Calculated properties

r2SCAN gives Cr2 Na1 O8 Rh1 [C2/m, No. 12] an E(VB) − E(VB−1) of 0.36 eV. r2SCAN gives C6H15ClN2S [P-1] an electronic band gap at the r2SCAN level without SOC of 3.54 eV. r2SCAN+rVV10 gives Cd1 I1 Li1 Te1 [R3m, No. 160] a m_e* of 0.17 m_0. r2SCAN predicts that SrRh2GeP [I4mm] has a number of 3p electrons per phosphorus atom in filled states of 3.7 and a centroid of the occupied P 3p PDOS (E_F = 0) of -4.68 eV.